Simulation summary

formula; symmetry; case; functional; remark; result
N vacancy near the interface of Si3N4 on polar GaN surfaces; -; 5.1 Å into the amorphous Si3N4 from interface 1, the Ga face, (0001), of GaN against Si3N4, at a site bonded to 3 Si; r2SCAN; "one site in one model; shallow levels aren't counted; includes a wider rearrangement of the stack"; "stable charge with the Fermi level at the VBM of GaN 1 e; stable charge with the Fermi level at the CBM of GaN 0.00 e"
BN; F-43m; As on N's site, charge +2, no free-carrier scattering, 1e20 defects/cm³; HSE06 (partly with r2SCAN force constants) + T-matrix and Boltzmann transport; "the same calculation in r2SCAN missed its lab check on dopants that give free carriers; the defect's scattering is probably a little low; rough, as its electronic state depends on the k-points; the force constants are rough"; "mean phonon-defect scattering rate from the force-constant change alone (3 THz) 0.56 ns⁻¹; mean phonon-defect scattering rate from the force-constant change alone (4 THz) 1.9 ns⁻¹; mean phonon-defect scattering rate from the force-constant change alone (6 THz) 12 ns⁻¹; mean phonon-defect scattering rate from the force-constant change alone (8 THz) 45 ns⁻¹; mean phonon-defect scattering rate from the force-constant change alone (12 THz) 190 ns⁻¹; mean phonon-defect scattering rate from the force-constant change alone (16 THz) 190 ns⁻¹"